First-principles data

r2SCAN+rVV10 gives a dangling bond on twofold Hf-coordinated O with H added near the interface between amorphous HfO₂ and a MoS₂ monolayer (1.2 Å into the amorphous HfO2 from interface 1) (remark: one site in one model; this method missed its lab check) an equilibrium O-H bond length, charge state 0 of 0.965 angstrom, a harmonic O-H stretching-mode wavenumber (q = 0) of 3750 cm⁻¹, an anharmonic O-H stretch wavenumber, charge state 0 of 3571 cm⁻¹, a harmonic ν̃(O–D) for defect charge 0 of 2730 cm⁻¹ and an anharmonically corrected O-D stretch wavenumber for charge state 0 of 2634 cm⁻¹.